## gaseous AlH2F
ωB97X-D3(BJ) results
permanent electric dipole moment (μ): 1.37 D

## cubic Laves phase LaNi2, crystal structure from r2SCAN
HSE06 + Boltzmann transport with a constant mean free path results
remark: not checked against measurements
orbital magnetoresistance with the field perpendicular to the current (three-axis average, field × mean free path = 100 T nm): 0.49 %
orbital magnetoresistance with the field perpendicular to the current (three-axis average, field × mean free path = 1000 T nm): 34 %
orbital contribution to the longitudinal magnetoresistance at Bλ = 100 T nm, averaged over x, y and z: 0.099 %
orbital contribution to the longitudinal magnetoresistance at Bλ = 1000 T nm, averaged over x, y and z: 3.0 %